Computed values

compound, case, functional, remark, result
amorphous In-Ga-O with In:Ga = 1:5, "Ga atom (bonded to 4 O at 1.84 to 1.89 Å) (the 2nd highest in coupling of 3 such), defect-free, melt-quenched sample 3", LAK on r2SCAN geometries, such values missed their lab check; a learned potential made the glass, quadrupole coupling C_Q of ⁷¹Ga 10.4 MHz
amorphous phase of In-Ga-Zn-O with 2:3:1 cation stoichiometry, "Ga atom (with a share of the trapped electrons; neighbours O at 1.85, 1.87 and 2.06 Å; nearest metal Ga at 2.47 Å; 1.79 Å from the defect) at an O vacancy holding one H (charge -1; as H on metal; the missing O was bonded to 1 In, 2 Ga and 1 Zn; nearest metals Ga at 1.6 Å, Ga at 1.8 Å, Zn at 2.5 Å, In at 2.8 Å and Ga at 3.3 Å)", LAK on r2SCAN geometries, "such values missed their lab check; a learned potential made the glass; metals trap two of the electrons, and in HSE06 such forms are almost never as stable as charge +1", quadrupole coupling C_Q of ⁷¹Ga 36.0 MHz; field-gradient asymmetry η 0.58